Simulation summary

Crystal; System; Theory; Remark; Vertical -2-to--1 level measured from the valence band maximum of 4H-SiC [eV]; E(q = -1, geometry of q = -2) − E(q = -1, relaxed geometry) [eV]; Total mass-weighted displacement, -1/-2 [amu^½ Å]
substitutional vanadium on the silicon site in the vicinity of the polar-face 4H-SiC/SiO2 interface; 1.3 Å into the 4H-SiC from interface 2, the C face, (000-1), of 4H-SiC against SiO2, at a site bonded to 4 C; HSE06 hybrid DFT; "one site in one model; one charge is only metastable; includes a wider rearrangement of the stack; not converged with the cell's size; includes rebonding"; 1.57; 1.89; 12.2